Computed values

[OFR2] ordered Mg2RhSn0.5Ge0.5 (P-6m2, no. 187): DOS within ~0.2 eV of E_F = 0.353 states/eV per atom
[vdW-DF3-opt1] Hf3SSe4Te (P3m1, no. 156), uniaxial strain ∥ [11-20]: -0.5%: DOS within ~0.2 eV of E_F = 0.188 states/eV per atom
[r2SCAN] ScNi4Cu (F-43m, no. 216), at a pressure of 4 GPa: DOS within ~0.2 eV of E_F = 0.981 states/eV per atom
[HSE06] NiTe5 (Cmmm, no. 65), at a pressure of 1.5 GPa: DOS within ~0.2 eV of E_F = 0.264 states/eV per atom
[optB86b-vdW+U] DyZr2N3 (P-3m1, no. 164) (remark: doubtful: the cell isn't fully relaxed): DOS within ~0.2 eV of E_F = 0.281 states/eV per atom, degree of spin polarisation around E_F = -1.43 %, highest spin moment of any atom = 4.970 μB
[PBEsol] HfMoNi2Ge4 (P4mm): DOS within ~0.2 eV of E_F = 0.677 states/eV per atom, degree of spin polarisation around E_F = -7.72 %, highest spin moment of any atom = 0.089 μB
[LDA] MnNiAl (P4/nmm, no. 129): DOS within ~0.2 eV of E_F = 0.827 states/eV per atom
[HISS] C15 NbCr2 (Fd-3m, no. 227), +1.5% (001) biaxial strain: DOS within ~0.2 eV of E_F = 0.408 states/eV per atom, E_strain = -15.81 meV per atom, average in-plane stress (tensile positive) = -18.15 GPa
[WC] NbWB (Cmcm, no. 63): DOS within ~0.2 eV of E_F = 0.325 states/eV per atom
[r2SCAN-L] Zr3NbAg2 (P4/mmm, no. 123): DOS within ~0.2 eV of E_F = 1.164 states/eV per atom
[LDA] TiV2SiC4 (P3m1, no. 156): DOS within ~0.2 eV of E_F = 0.518 states/eV per atom
[LDA] Zr4CuZn (P4/mmm, no. 123): DOS within ~0.2 eV of E_F = 0.945 states/eV per atom
[PBEsol] HfAu4 (I4/m, no. 87), uniaxial strain ∥ [001]: -0.5%: DOS within ~0.2 eV of E_F = 0.273 states/eV per atom, E_strain = 0.058 meV per atom, stress along the uniaxial loading direction (positive for tension) = -0.212 GPa
[r2SCAN] Zr2Mo3Ir (R-3m, no. 166), +1.5% shear, axes [11-20] and [1-100]: DOS within ~0.2 eV of E_F = 0.721 states/eV per atom, E_strain = 0.828 meV per atom, shear stress σ_s = 0.990 GPa
[HSE06] Cd3GeN (Pm-3m, no. 221), cell parameters taken from Mg3GeN: DOS within ~0.2 eV of E_F = 0.271 states/eV per atom
[WC] Al3NPSb (P3m1, no. 156), cell parameters taken from Ga3NPSb (remark: doubtful): DOS within ~0.2 eV of E_F = 0.245 states/eV per atom
[HISS+SOC] SrAgNiZn (R3m, no. 160): DOS within ~0.2 eV of E_F = 0.372 states/eV per atom, mean magnitude of the group velocity on the Fermi surface = 7.214 10⁵ m/s
[AM05] Ca2Pd3Ga (R-3m, no. 166): DOS within ~0.2 eV of E_F = 0.402 states/eV per atom
[HSE06] Ta2SiP3 (P-4m2, no. 115): DOS within ~0.2 eV of E_F = 0.172 states/eV per atom
[PBEsol] WGa2 (Cmcm, no. 63), cell parameters taken from WAl2: DOS within ~0.2 eV of E_F = 0.258 states/eV per atom
[vdW-DF-C09] MgTiNi4 (F-43m), on the lattice of MgHfNi4: DOS within ~0.2 eV of E_F = 0.757 states/eV per atom
[HSE06] tin monocarbide (SnC) (Imm2, no. 44), cell parameters taken from GeC: DOS within ~0.2 eV of E_F = 0.064 states/eV per atom
[TM] TiMoPtNi (Pmmm, no. 47): DOS within ~0.2 eV of E_F = 0.776 states/eV per atom, mean magnitude of the group velocity on the Fermi surface = 3.820 10⁵ m/s
[LDA] PtPdAgGa (P4mm), on the lattice of PtPdAgAl: DOS within ~0.2 eV of E_F = 0.253 states/eV per atom, mean magnitude of the group velocity on the Fermi surface = 9.517 10⁵ m/s
[PBEsol] MgScCu4 (F-43m, no. 216), cell parameters taken from MgYCu4: DOS within ~0.2 eV of E_F = 0.538 states/eV per atom, direction-averaged Drude plasma frequency = 4.643 eV, mean ρ_0 × λ over crystal directions = 12.08 10⁻¹⁶ Ω m²
[optB88-vdW] LaIrSb (P6_3/mmc, no. 194), cell parameters taken from LaNiSb: DOS within ~0.2 eV of E_F = 0.970 states/eV per atom
[PBEsol] Ti2HfRh3 (P4/mmm, no. 123): DOS within ~0.2 eV of E_F = 0.943 states/eV per atom, isotropic shear modulus μ (Hill approximation) = 52.56 GPa, Young's modulus (Voigt–Reuss–Hill average) = 145.2 GPa, elastic modulus C11 = 252.6 GPa, elastic modulus C12 = 175.7 GPa, elastic modulus C13 = 167.9 GPa
[SCAN] InBiS2 (P2/c), on the lattice of AlBiS2: DOS within ~0.2 eV of E_F = 0.108 states/eV per atom
[MS1] NiAgCu3 (Imm2, no. 44): DOS within ~0.2 eV of E_F = 0.454 states/eV per atom
[rev-vdW-DF2] Sc2ZnGa (P4/mmm, no. 123): DOS within ~0.2 eV of E_F = 0.707 states/eV per atom, mean magnitude of the group velocity on the Fermi surface = 3.349 10⁵ m/s
[r2SCAN] LaZrPd2 (P4/mmm): DOS within ~0.2 eV of E_F = 0.898 states/eV per atom, direction-averaged Drude plasma frequency = 4.896 eV, unscreened plasma energy in the basal plane = 5.354 eV, c-axis unscreened plasma energy = 3.820 eV, mean ρ_0 × λ over crystal directions = 10.68 10⁻¹⁶ Ω m², in-plane ρ_0 × λ (⊥ c) = 9.310 10⁻¹⁶ Ω m²
[HSE06] Nb2MoZn (P4/mmm, no. 123), uniaxial strain ∥ [110]: -0.75%: DOS within ~0.2 eV of E_F = 0.313 states/eV per atom, E_strain = 0.591 meV per atom, stress along the uniaxial loading direction (positive for tension) = -1.657 GPa